First-principles data

Ru(0001), with a quarter layer of O in hcp hollows (2×2), surface Ru atom (bonded to 9 Ru, and to 2 O of the adsorbate; 1.3 Å below the adsorbate-free surface's top heavy atom) beside intact adsorbed RuO4, coverage 0.99 per nm² by r2SCAN ΔSCF on r2SCAN+rVV10 geometries (remark: its lab check passed, but had no case like this; partly dissociated, with a bond stretched by over 18%; at best metastable, as a reacted form is lower) => Ru 3d5/2 core-level binding energy (CLBE, Fermi-level reference, aligned to one measured peak) 279.84 eV, ΔE_B(Ru 3d5/2) relative to the substrate line -0.16 eV, initial-state component of the Ru 3d5/2 binding energy shift with respect to the substrate line -0.02 eV, ΔBE_final(Ru 3d5/2) vs. substrate peak -0.14 eV